Simulation summary

With harmonic transition-state theory on r²SCAN+rVV10//rev-vdW-DF2, we obtain for the Hf(HI)(NH)* fragmentation step giving Hf(NH)* + HI* on a HfN(100) slab with an Hf/N mixed termination (remark: the same calculation in rev-vdW-DF2 missed its lab check on barriers; the program warned about an electronic state; freeing the products takes more than this barrier; a reactant or product has no intact minimum; further bonds break past the saddle) a log10(k_f/s⁻¹) at 200 °C of 6.1, a log10(k_f/s⁻¹) at 300 °C of 7.3 and a log10(k_f/s⁻¹) at 400 °C of 8.0. With transition-state theory on RPBE//r²SCAN+rVV10, we obtain for the reaction O-WCl4* + H2O → O-WCl3(OH)* + HCl (co-reactant's ligand exchange; following O-H* + WCl5 → O-WCl4* + HCl; the grafted W is bonded to one O and one OH of the surface) on hydroxylated (101) surface of α-cristobalite SiO2, 4.9 OH nm⁻², all single silanols (A = 1.63 nm² per surface cell) (remark: r2SCAN+rVV10 missed its lab check on barriers; the products lie above the transition state; the saddle may be that of another motion) a log10 of the number of barrier crossings per second per free site from the gas at 1 Torr, 300 °C of 2.7, a log10 of the number of barrier crossings per second per free site from the gas at 1 Torr, 400 °C of 2.7, a log10 of the rate coefficient in s⁻¹ for crossing the barrier out of the adsorbed state at 100 °C of 1.4, a log10 of the rate coefficient in s⁻¹ for crossing the barrier out of the adsorbed state at 200 °C of 3.9, a log10 of the rate coefficient in s⁻¹ for crossing the barrier out of the adsorbed state at 300 °C of 5.5 and a log10 of the rate coefficient in s⁻¹ for crossing the barrier out of the adsorbed state at 400 °C of 6.7. With HISS, we obtain for H_i near the SiO2/Si-strained Si0.75Ge0.25(001) interface (z = 5.4 Å into a-SiO2 (z = 0 at interface 1), nearest bonded atoms 1 O at q = +1 and 1 Si at q = -1) (remark: one site in one model; its depth differs with its charge; the same calculation in HSE06 missed its lab check) a +1/-1 CTL relative to the Si0.75Ge0.25 VBM of 0.75 eV. With r2SCAN, we obtain for a Si dangling bond (backed by three O) with added NH2 near the interface of SiO2 on Si(001) (z = 3.1 Å into amorphous SiO2, with z = 0 at interface 1) (remark: one site in one model; the site was built around H, so may be tight; a lower structure may be missing; not checked against measurements) a binding energy (positive if bound) relative to a free NH2 radical, charge 0 before and after of 5.25 eV, a binding energy (positive if bound) relative to a free NH2 radical (Fermi level at the VBM of Si) of 5.25 eV, a binding energy (positive if bound) relative to a free NH2 radical (Fermi level at mid-gap of Si) of 5.25 eV and a binding energy (positive if bound) relative to a free NH2 radical (Fermi level at the CBM of Si) of 5.25 eV. With HSE06 on r²SCAN geometries, we obtain for an O atom (bonded to 2 Ga and 1 Zn at 1.86 to 1.98 Å) in a-InGaZnO4 at a low density of 4.75 g/cm³ (quenched structure 5, no defects) (remark: such values missed their lab check; a learned potential made the glass) a nuclear quadrupole coupling constant C_Q of ¹⁷O of 4.40 MHz. With rev-vdW-DF2, we obtain for CH3CHCH2 adsorbed on the (10-12) facet of TaSi2 with Si as the terminating layer a shortest C–Si bond length between adsorbate and surface of 1.95 Å, a shortest H–Ta bond length between adsorbate and surface of 2.20 Å, a d_max(C-H) within the adsorbate of 1.15 Å and a largest C-C bond length inside the adsorbate of 1.54 Å. Calculations on brittle cleavage on a (0001) plane containing an interstitial hydrogen layer in hexagonal Ru in P6_3/mmc, No. 194 (H coverage of the plane 15.79 atoms nm⁻² or 1 per primitive 1×1 cell, no net cell charge, cleavage through a 2.13 Å interlayer gap) with RPBE on rescaled r²SCAN geometries (remark: not checked against measurements) yield a change in unrelaxed cleavage energy per H atom with respect to the pristine crystal of -0.80 eV, a maximum traction under rigid separation (estimated at the r2SCAN peak-traction opening) of 27.2 GPa and an estimated change in peak cohesive stress (σ_max − σ_max,pure)/σ_max,pure at the r2SCAN peak-traction opening of -20.2 %. Calculations on (Sr, Ti) co-doped layered hexagonal GaN with 12.5% Sr and 12.5% Ti on the cation sites, layers held flat (zero pressure, one Ga36Sr6Ti6N48 SQS) with r²SCAN+rVV10 yield an effective number of nearest neighbors of Ga of 3.6, a mean interatomic distance from Ga to its bonded neighbors of 1.964 Å, an effective number of nearest neighbors of Ti of 4.2, a mean interatomic distance from Ti to its bonded neighbors of 1.984 Å, an effective number of nearest neighbors of Sr of 4.7 and a mean interatomic distance from Sr to its bonded neighbors of 2.393 Å. Calculations on zinc at the silicon position in β-Si3N4 (charge 0, spin 1, about Cs symmetry, nucleus: N with 2 Si at 1.74 to 1.75 Å and 1 Zn at 1.95 Å, with the most spin) with DD-PBE0 on HSE06 geometries yield a ¹⁴N isotropic hyperfine coupling constant of 13.3 MHz, a ¹⁴N dipolar HFCC A_dip (A∥ = A_iso + 2A_dip) of 17.9 MHz, a quadrupolar coupling constant C_Q for nitrogen-14 of 4.37 MHz and a Voronoi spin population of the atom of 0.739 electrons. Calculations on H interstitial inside the layer of free-standing monolayer 2H-MoS2 with rev-vdW-DF2 (remark: depends on the cell's size; the same atoms are lower as another defect; such values missed their lab check) yield a transition level ε(0/-1) measured from the VBM of 1.99 eV, a transition level ε(0/-1) measured down from the CBM of -0.26 eV and a CTL (0/-1) w.r.t. vacuum of -4.17 eV. With r²SCAN+rVV10 on rescaled rev-vdW-DF2 geometries, we obtain for C diffusion toward the bulk at the Rh(110) surface (starting at the energetically preferred surface site and ending at the preferred site in the first 2.15 Å below the surface, 1.6 C atoms/nm²) a ZPE-uncorrected overall barrier of 0.90 eV. With r²SCAN molecular dynamics, we obtain for one impact of a neutral 25 eV H atom on bare Si(100)-p(2×2) surface with asymmetric dimers (perpendicular incidence, nominal impact point 0.1 Å from the topmost Si, incidence axis 0.10 Å from Si in the top layer and 1.82 Å from Si 1.4 Å below that layer, T_s = 0 K, depth zero at the host's topmost atom and increasing into the bulk) (remark: the pseudopotentials make the closest collision's repulsion too low; one trajectory, not a mean) an E_kin,proj(t = 0.1 fs) of 25.13 eV, an E_kin,proj(t = 1 fs) of 25.57 eV, an E_kin,proj(t = 1.9 fs) of 27.28 eV, an E_kin,proj(t = 2.8 fs) of 26.45 eV, an E_kin,proj(t = 3.9 fs) of 0.74 eV and an E_kin,proj(t = 4.4 fs) of 9.81 eV. Calculations on iron at the zinc position in ZnO (charge state +1, 5 unpaired electrons, free-carrier scattering neglected, defect concentration 1 × 10²⁰ cm⁻³) with PBEsol (partly with r²SCAN force constants) + T-matrix and Boltzmann transport (remark: the same calculation in r2SCAN missed its lab check on dopants that give free carriers; the defect's scattering is probably a little low; leaves out scattering by the defect's spin or reorientation) yield an average phonon-defect scattering rate at 1.5 THz of 0.28 ns⁻¹, an average phonon-defect scattering rate at 2 THz of 1.0 ns⁻¹, an average phonon-defect scattering rate at 3 THz of 11 ns⁻¹ and an average phonon-defect scattering rate at 4 THz of 18 ns⁻¹. Calculations on the reaction SiIOH* → SiOH* + I* on Ru/Si-terminated CsCl-type RuSi(110) with harmonic transition-state theory on RPBE//rev-vdW-DF2 yield a log10(k_f/s⁻¹) at 200 °C of 10.9, a log10(k_f/s⁻¹) at 300 °C of 11.2, a log10(k_f/s⁻¹) at 400 °C of 11.4 and a log10 of the backward rate constant in site⁻¹ s⁻¹ at 300 °C and unit coverages of 8.7. With PBEsol (partly with r²SCAN force constants) + T-matrix and Boltzmann transport, we obtain for iron at the boron position in c-BN (q = +1, defect density 1×10²⁰ cm⁻³, RTA at 300 K, without phonon-carrier scattering) (remark: the same calculation in r2SCAN missed its lab check on dopants that give free carriers; the defect's scattering is probably a little low; from a small supercell, whose images affect the defect strongly) a cut-off frequency below which phonon modes account for 50% of the lattice heat conduction of 11 THz and a phonon mean-free-path threshold below which 50% of heat conduction occurs of 110 nm. Calculations on the gas-phase dissociative electron attachment e⁻ + (SiMeCl2)2 → CH3SiClSiCl2CH3⁻ + Cl (parent molecule: 1,1,2,2-tetrachloro-1,2-dimethyldisilane) with B2GP-PLYP-D3(BJ)//ωB97X-D3(BJ) (remark: not checked against measurements) yield a thermochemical threshold at 0 K of 2.43 eV. Calculations on the reaction EtSH → SEt* + H* (dissociative adsorption) on clean Cu(111) (A = 0.88 nm² per surface cell) with r²SCAN+rVV10 (remark: this method missed its lab check on barriers) yield an activation barrier relative to the adsorbed state of 0.37 eV, a TS energy vs. separated reactants of -0.55 eV, a barrier for the reverse reaction of 1.02 eV and an overall kinetic barrier (largest cumulative energy climb between any state and a later one) of 0.37 eV. With r²SCAN+rVV10, we obtain for one Kr atom in methylated silica glass (SiCOH) with three Si atoms for every two methyl groups (simulation cell Si27C18O45H54) (single-cell bottleneck, center-to-nearest-atom distance 1.54 Å in the pristine glass, closest approach 2.74 Å between Kr and H, evaluated at the transition state) (remark: the glass is a bond-switching model) an atoms-in-molecules (AIM) charge on krypton of 0.01 e, a displacement of the most displaced atom of the amorphous host of 1.67 Å and a glass strain energy of 0.68 eV. Calculations on fluorine in an interstitial position next to fluorine in an interstitial position in monoclinic HfO2 in P2_1/c, No. 14 (charge -2, atom: O with 3 Hf at 2.06 to 2.12 Å, 1 F at 2.25 Å and 2 O at 2.46 to 2.67 Å, 2.3 Å from the defect) with r²SCAN ΔSCF (remark: such values missed their lab check) yield an O 1s core-level shift relative to the same site in the perfect crystal of -0.71 eV, an O 1s binding energy minus its site-averaged value in the defect-free lattice of -0.96 eV, an initial-state term of ΔE_B(O 1s) (defective minus perfect crystal, same site) of -0.69 eV and a core-hole screening component of the oxygen 1s XPS chemical shift vs. the same crystallographic site in the defect-free crystal of -0.02 eV. Calculations on the reaction Ni(CF3COO)* + Cl* + CF3COOH(g) → Ni(CF3COO)2* + HCl(g) at a top Ni atom (originally bonded to 5 Cl) on (10-14) facet of NiCl2 (surface area of 1.44 nm² per cell) with r²SCAN+rVV10 (remark: not checked against measurements) yield an energy change on ligand uptake of 0.17 eV. With r2SCAN, we obtain for the polar Pca2₁ phase of Hf0.5Zr0.5O2 with 3.12 cat.% Te (0 GPa, Zr16Hf15TeO64 quasirandom supercell, single configuration, single domain, 1-axis on the long axis, 3-axis on the polarization vector as defined from cubic fluorite) (remark: not checked against measurements) a C11 of 361 GPa, a C22 of 389 GPa, a C33 of 382 GPa, a C23 of 126 GPa, a C13 of 106 GPa and a C12 of 140 GPa. Calculations on nitrogen at the oxygen position next to nitrogen at the oxygen position in monoclinic Ga2O3 (charge +1, spin 1/2, on the O site with 3 Ga at a mean 1.87 Å and the O site with 3 Ga at a mean 1.87 Å, about C2h symmetry, nucleus: N with 1 N at 1.37 Å and 3 Ga at 1.97 to 2.30 Å, part of the defect and with the most spin, mean of 2 alike) with HSE06 (remark: this charge is never the stable one) yield an integrated p spin density inside the atomic PAW sphere of 0.253 electrons. With rev-vdW-DF2, we obtain for the AlH(CH3)2* fragmentation step giving AlH(CH3)* + CH3* on an IrAl(110) slab with an Al/Ir mixed termination (remark: it probably has a faster way to split) a length of the breaking Al-C bond in the transition state of 2.71 Å, a magnitude of the TS imaginary frequency with the slab atoms held fixed of 164 cm^-1, a net QTAIM charge on the adsorbate in the transition state of 0.44 e and a ZPE correction to the forward barrier of -0.01 eV. With r²SCAN + transition-state theory, we obtain for H at an interstitial site in amorphous Ga-Zn oxide (Ga:Zn = 1:5 at. ratio) (N = 150 atoms, sample 2) (remark: a learned potential made the glass; the activation energy is too high, to judge by measurements) an activation energy of the defect's diffusivity at charge +1, 100 to 400 °C of 1.16 eV and a log10 of the diffusion pre-exponential factor D_0 in cm²/s, charge state +1, 100 to 400 °C of -1.6.